DFT results

| crystal | case | functional | remark | E<sub>TS</sub> − E<sub>IS</sub> without zero-point energy [eV] |
|---|---|---|---|---|
| diffusion of N toward the bulk at the Si/Ti-terminated Ti<sub>5</sub>Si<sub>3</sub>(0001) surface | weakest-bound atom of a 4.2 atoms/nm² N adlayer (2 per supercell), from its preferred adsorption site to its preferred subsurface site in the top 2.15 Å, others still adsorbed | BEEF-vdW on rescaled rev-vdW-DF2 geometries | not checked against measurements; metastable, as a structure with one of the layer's atoms under the surface lies lower; a whole plane shifted sideways, so it may depend on the slab's size; a lower route may have been missed; not the effective barrier, as the route passes a lower minimum that would trap the atom | 0.76 |